WNb3C4 [P-6m2] was studied in HSE12, where its density of states within about 0.2 eV of the Fermi level equals 0.508 states/eV per atom.

TiNbCu2 [P4/mmm] was studied in DFT-HSE06, where its density of states within about 0.2 eV of the Fermi level equals 0.743 states/eV per atom and its mean Fermi velocity equals 4.803 10⁵ m/s.

Within r2SCAN+SOC, hexagonal C2GaPTi4 [P-6m2, no. 187] is found to have a density of states within about 0.2 eV of the Fermi level of 0.473 states/eV per atom.

tetragonal Al3AuLa [I4mm, no. 107] was studied in DFT-HSE06, where its density of states within about 0.2 eV of the Fermi level equals 0.210 states/eV per atom.

orthorhombic AlGaMn4 [Cmmm, no. 65] was studied in HSEsol, where its density of states within about 0.2 eV of the Fermi level equals 0.590 states/eV per atom.

Within HSE12s, Ta2NbWRu2 [Cmmm] is found to have a density of states within about 0.2 eV of the Fermi level of 0.358 states/eV per atom.

Within WC, tetragonal S4Ta [P4/mcc, no. 124] is found to have a density of states within about 0.2 eV of the Fermi level of 0.235 states/eV per atom.

Within DFT-r2SCAN, orthorhombic N4NbV3 [Pmm2, no. 25] (constrained to the Ta3NbN4 lattice) is found to have a density of states within about 0.2 eV of the Fermi level of 0.123 states/eV per atom.